{"formula": "WAs2", "sg": "C2/m", "xc": "r²SCAN+rVV10", "formation energy from the elements [eV atom⁻¹]": -0.09}
{"formula": "AgSeS", "sg": "P2/m, #10", "xc": "DFT-r2SCAN", "formation energy from the elements [eV atom⁻¹]": -0.07}
{"formula": "Cs₂TlCdBr₂Cl₄", "sg": "P4/mmm, #123", "case": "no spin", "xc": "r²SCAN+rVV10", "formation energy from the elements [eV atom⁻¹]": -1.60}
{"formula": "Ca3Pb", "sg": "Pm-3m", "xc": "DFT-r2SCAN", "formation energy from the elements [eV atom⁻¹]": -0.48}